crystal & space group & system & functional & result \\
\hline
MnFe3Co2 & Cmmm & - & HSE06 & magnetic moment per atom 2.56 μ_B/atom \\
(100)-oriented As2 Cr1 surface & #12 & 7.6 Å thick film & LDA & work function 4.75 eV \\